{"compound": "tetragonal V-Co-Ga compound VCo4Ga3", "space_group": "I4/mmm", "method": "DFT-r2SCAN", "remark": "the magnetic order is undecided", "net moment [μB/atom]": 0.00}